DFT results

compound & space group & system & method & result \\
\hline
khatyrkite (CuAl$_{2}$) & - & (1 0 1) surface plane, d$_{slab}$ = 5.6 Å & r2SCAN meta-GGA & nearest-neighbor distance averaged over all atoms 2.462 Å; geometric slab thickness excluding atomic radii 4.205 Å; min. internuclear distance 2.412 Å \\
tetragonal MgSr$_{4}$Ba$_{5}$ (1 1 0) surface & P4/mmm, #123 & d$_{slab}$ = 12.3 Å & r2SCAN meta-GGA & nearest-neighbor distance averaged over all atoms 4.136 Å; geometric slab thickness excluding atomic radii 9.772 Å; min. internuclear distance 3.618 Å \\
tetragonal AgPdCaSi$_{2}$ (1 0 0) surface & I$\bar{4}$m2, #119 & d$_{slab}$ = 4.2 Å & r2SCAN meta-GGA & nearest-neighbor distance averaged over all atoms 2.487 Å; geometric slab thickness excluding atomic radii 3.384 Å; min. internuclear distance 2.315 Å \\
Pt5Pd4 & Immm & (001) surface, 11.7 Å film & r2SCAN meta-GGA & nearest-neighbor distance averaged over all atoms 2.728 Å; geometric slab thickness excluding atomic radii 9.907 Å; min. internuclear distance 2.697 Å \\
Fe4B3 & C2/c & (001) surface, 3.7 Å film & DFT (PBEsol) & nearest-neighbor distance averaged over all atoms 1.905 Å; geometric slab thickness excluding atomic radii 2.753 Å; min. internuclear distance 1.767 Å \\
Hf2S3Te & C2/m & sheet, 4 layers & HSE06+D3 & nearest-neighbor distance averaged over all atoms 2.583 Å; z$_{max}$ − z$_{min}$ of the atomic positions 22.41 Å; mean spacing of neighbouring layers 6.266 Å \\
tetragonal InCo$_{2}$Ti$_{2}$ (1 0 0) surface & P4/mbm, #127 & d$_{slab}$ = 10.5 Å & r2SCAN meta-GGA & nearest-neighbor distance averaged over all atoms 2.482 Å; geometric slab thickness excluding atomic radii 8.918 Å; min. internuclear distance 2.352 Å \\
Hf2CrRh & P4/mmm & (110) surface, 6.8 Å film & r2SCAN meta-GGA & nearest-neighbor distance averaged over all atoms 2.739 Å; geometric slab thickness excluding atomic radii 4.630 Å; min. internuclear distance 2.668 Å \\
cubic AlIrRuZr (1 1 0) surface & F$\bar{4}$3m, #216 & d$_{slab}$ = 4.4 Å & r2SCAN meta-GGA & nearest-neighbor distance averaged over all atoms 2.605 Å; geometric slab thickness excluding atomic radii 2.460 Å; min. internuclear distance 2.597 Å \\
B-type Y$_{2}$O$_{3}$ (0 0 1) surface & - & d$_{slab}$ = 5.6 Å & HSE06 hybrid DFT & nearest-neighbor distance averaged over all atoms 2.134 Å; geometric slab thickness excluding atomic radii 4.117 Å; min. internuclear distance 2.009 Å \\
Zr2NbIn & P4/mmm & (110) surface, 12.4 Å film & r2SCAN meta-GGA & nearest-neighbor distance averaged over all atoms 2.940 Å; geometric slab thickness excluding atomic radii 10.24 Å; min. internuclear distance 2.836 Å \\
tetragonal Ni$_{2}$HfSi$_{2}$ (1 0 0) surface & I4/mmm, #139 & d$_{slab}$ = 3.7 Å & r2SCAN meta-GGA & nearest-neighbor distance averaged over all atoms 2.308 Å; geometric slab thickness excluding atomic radii 2.379 Å; min. internuclear distance 2.216 Å \\
hexagonal Zn$_{3}$S$_{2}$Te (10$\bar{1}$0) surface & P6$_{3}$mc, #186 & d$_{slab}$ = 3.4 Å & HSE06 hybrid DFT & nearest-neighbor distance averaged over all atoms 2.245 Å; geometric slab thickness excluding atomic radii 3.250 Å; min. internuclear distance 2.099 Å \\
Hf3Ni2Si4 & C2/m & (110) surface, 10.7 Å film & r2SCAN meta-GGA & nearest-neighbor distance averaged over all atoms 2.374 Å; geometric slab thickness excluding atomic radii 9.416 Å; min. internuclear distance 2.184 Å \\
In3Al2P5 & Cm & (010) surface, 4.0 Å film & HSE06 hybrid DFT & nearest-neighbor distance averaged over all atoms 2.357 Å; geometric slab thickness excluding atomic radii 2.586 Å; min. internuclear distance 2.287 Å \\
tetragonal ZnSr$_{2}$O$_{2}$I$_{2}$ & I4/mmm, #139 & 2D form, N = 3 layers & HSE06+D3 & nearest-neighbor distance averaged over all atoms 2.562 Å; z$_{max}$ − z$_{min}$ of the atomic positions 25.92 Å; mean spacing of neighbouring layers 9.680 Å \\